formula, space group, functional, result
orthorhombic ScGaIn4Sb6, "Pmm2, #25", r2SCAN, volume 34 Å^3/atom
rhombohedral Pb5Co2, "R-3m, #166", HSE06, E_f 0.5 eV per atom